| Compound | System | Method | Remark | Initial-state B 1s binding-energy shift with respect to the pristine crystal [eV] |
|---|---|---|---|---|
| h-BN | Be_B–V_N pair, at the measured lattice, charge +2, atom: B with 2 N at 1.33 to 1.34 Å, 1.9 Å from the defect | r²SCAN ΔSCF | such values missed their lab check, which had only other elements | 3.78 |